When *CH3CH(CH3)OH → *CH3CH(CH3)O + *H on C2H5*-precovered Ru(0001), 4.9 C2H5* nm⁻² (1.02 nm² cell) is calculated with harmonic transition-state theory on r²SCAN+rVV10//rev-vdW-DF2 (remark: the same calculation in rev-vdW-DF2 missed its lab check on clean surfaces' barriers; the layer has a lower arrangement that the search missed; the search may have missed a lower arrangement of the layer; any barrier to entering the layer is left out; may be too fast, as any rise to the separated fragments isn't counted), the log10 of the reactive sticking coefficient at 300 °C, neglecting site blocking by the layer is -2.1. We ran harmonic transition-state theory on rev-vdW-DF2 on the reaction MoF5* → MoF4* + F* on Mo(110) precovered with 10.7 Si per nm² (1.12 nm² cell) (remark: this method missed its lab check on clean surfaces' barriers; may be too fast, as any rise to the separated fragments isn't counted) and found that its log10 of the reaction probability per incident gas molecule at 300 °C is 0.0.